α-gallium nitride, In–Zn complex (InGa–ZnGa), charge 0, spin 1/2, about Cs symmetry, nucleus: Ga with 4 N at 1.93 to 1.96 Å, 1.95 Å from the atom with the most spin, mean of 2 alike / hybrid DFT (HSE06) (remark: the isotropic part lacks core polarization) / isotropic hyperfine parameter a(⁶⁹Ga): -83.3 MHz / ⁶⁹Ga anisotropic hyperfine parameter b (A∥ = a + 2b): 2.23 MHz
bixbyite indium oxide (Ia-3, no. 206), Co atom occupying an In lattice site (CoIn), at the In site with 6 O neighbors (average distance 2.18 Å), spin moment 4 μB in the 0 charge state and 3 μB in the -1 charge state / hybrid DFT (HSE06) (remark: the host also self-traps holes; such energies were too low in their lab check) / vertical emission energy for radiative hole capture at charge state -1: 1.19 eV
clean Mo(110), C atom (bonded to 2 H, N and C; one of 4 alike) of intact adsorbed Zr(NEtMe)4, adsorption density 0.65 nm⁻² / r2SCAN+rVV10 / smallest bonded C–H distance: 1.09 Å / maximum C–H bond length: 1.13 Å / interatomic distance between bonded C and N atoms: 1.47 Å / d_C-C: 1.53 Å / vertical distance above the highest heavy atom of the adsorbate-free surface: 2.8 Å
cation-codoped polar orthorhombic HfO2 containing Si (3.12% of cation sites) and Sn (3.12% of cation sites), stress-free, one SQS (Hf30SiSnO64), homogeneous switching, polar layers become spacers and spacers become polar / r2SCAN+rVV10 (remark: not checked against measurements; another path to the same state is lower) / ΔEsw (switching barrier): 52.5 meV per formula unit
clean monoclinic HfO2(001) slab, W atom (bonded to 6 F, and to O of the surface) of intact adsorbed WF6, adsorption density 0.95 nm⁻² / r2SCAN ΔSCF on r2SCAN+rVV10 geometries (remark: its lab check passed, but had no case like this; the surface is metastable, as it has a lower form; its calibration, in a metal, may not carry over; at best metastable, as a reacted form is lower; a bond of the surface opens; less sure, as electrons probably drifted into a level that the hole pulls down; functionals disagree widely; less sure for a transition metal in a compound) / W 4f7/2 BE (vs. E_vac of the adsorbate-free surface, one-point calibration to experiment): 43.26 eV
Nb4N3 (I4/mmm, no. 139), K impurity, chemical potentials bounded by the elemental phases or spontaneous vacancy formation, competing compounds not considered / RPBE on r2SCAN geometries (remark: the same calculation in r2SCAN missed its lab check; this route is in doubt) / equilibrium Ea for Nb-vacancy-assisted diffusion from the ground-state site, Nb-rich: 4.64 eV / Q (V_Nb mechanism, equilibrium, N-rich, from the most stable site): 3.26 eV
amorphous indium gallium oxide with an atomic In:Ga ratio of 1:5, Ga atom (bonded to 4 O; 3.22 Å from the defect) at an O vacancy holding one H (charge +1; as H on metal; the missing O was bonded to 1 In and 2 Ga; nearest metals Ga at 1.6 Å, In at 2.3 Å, Ga at 2.7 Å, Ga at 2.9 Å and Ga at 3.2 Å) / HSE06 on r2SCAN geometries (remark: such values missed their lab check; a learned potential made the glass; includes a lasting rearrangement of the glass; the sign means little, as η is near 1) / nuclear quadrupole coupling constant C_Q of ⁷¹Ga: -18.3 MHz
non-crystalline In–Ga–Zn oxide with [In]:[Ga]:[Zn] = 1:4:1, Zn atom (neighbours O at 1.99, 2.07, 2.11 and 2.49 Å; H at 1.72 Å; nearest metal Ga at 2.93 Å; 1.72 Å from the defect) at an O vacancy holding two H (charge +2; as one H on metal and a hydroxyl; the missing O was bonded to 1 In, 1 Ga and 1 Zn; nearest metals Ga at 2.1 Å, Zn at 2.2 Å, In at 2.7 Å, Ga at 2.8 Å and Zn at 3.1 Å) / DFT (r2SCAN) (remark: such values missed their lab check; a learned potential made the glass) / C_Q (e²qQ/h) of ⁶⁷Zn: 20.9 MHz / ηQ: 0.78
initially adsorbate-free CoSi2(111) with an outermost Si-Co-Si trilayer, bearing 0.9 adsorbed S atoms per nm², 1.10 nm^2 surface supercell / r2SCAN+rVV10 / mean QTAIM charge of added S bound to 1 Co and 1 Si: -0.97 e / mean S–Co interatomic distance for added S bonded to 1 Co and 1 Si: 2.265 Å / mean S-Si bond length for added S bonded to 1 Co and 1 Si: 2.098 Å
amorphous indium gallium oxide with an atomic In:Ga ratio of 3:1, In atom (bonded to 6 O at 2.09 to 2.25 Å) (the lower in coupling of 2 such), quenched sample no. 6, free of defects / r2SCAN with semicore states (remark: such values missed their lab check, which had only other elements; a learned potential made the glass) / indium-115 quadrupolar coupling C_Q: -127 MHz
cubic yttrium oxide (Ia-3, no. 206), Al–Si complex (AlY–SiY), charge 0, spin 1/2, on the Y site with 6 O at a mean 2.28 Å and the Y site with 6 O at a mean 2.28 Å, about C1 symmetry, nucleus: Y with 6 O at 2.20 to 2.72 Å, with the most spin / hybrid DFT (HSE06) (remark: hardly checked against measurements for such a metal; this charge is never the stable one; the orbital term is left out, and may be large; the isotropic part lacks core polarization) / isotropic part of the ⁸⁹Y hyperfine tensor: -85.7 MHz / anisotropic ⁸⁹Y hyperfine parameter b (A∥ = a + 2b): -4.57 MHz
amorphous gallium zinc oxide with an atomic Ga:Zn ratio of 5:1, Ga atom (with a share of the trapped electrons; neighbours O at 1.88, 1.94 and 2.08 Å; nearest metal Ga at 2.38 Å; 4.11 Å from the defect) at interstitial H (charge -1; as a hydroxyl; nearest metals Ga at 2.4 Å, Ga at 2.5 Å, Ga at 2.9 Å, Ga at 3.0 Å and Ga at 3.2 Å) / HSE06 on r2SCAN geometries (remark: such values missed their lab check; a learned potential made the glass; metals trap two of the electrons; includes a lasting rearrangement of the glass) / nuclear quadrupole coupling constant C_Q of ⁷¹Ga: -35.3 MHz / ηQ: 0.49